First-principles data

Q: What does r²SCAN give for As<sub>3</sub>CV<sub>5</sub> (space group P6<sub>3</sub>/mcm)?
A: The fractional change in magnetic moment per fractional change in volume is 10.1 and the bulk modulus (K) is 151 GPa.

Q: What does r²SCAN give for CsK4ReO6 (space group C2/m)?
A: The shortest Re–O bond length is 1.90 Å, the shortest K–O bond length is 2.59 Å and the shortest Cs–O bond length is 2.84 Å.

Task: estimate the r²SCAN+rVV10 shifted to the HSE06 gap result for KMnP (potassium manganese phosphide) (space group P4/nmm).
Answer: refractive index at 589 nm (E ⊥ c) 3.33 and refractive index n in the crystallographic c direction at λ = 589 nm 2.77

Task: estimate the r²SCAN+rVV10 result for Ba<sub>5</sub>In<sub>4</sub>Sb<sub>6</sub> (barium indium antimonide) (space group Pmmn).
Answer: m<sub>h</sub>* (∥ c) 0.41 m_0, hole effective mass along the b axis 0.52 m_0 and a-axis hole mass m<sub>h</sub>,a 0.63 m_0